First-principles data

Q: What does r²SCAN give for the Σ21 (4-21)[11-2] symmetric tilt grain boundary in fcc Rh?
A: The shortest Rh-Rh distance is 2.42 Å.